Calculated properties

Cd6MgS7 in R3m; TASK; mean electron mass 0.24 m_e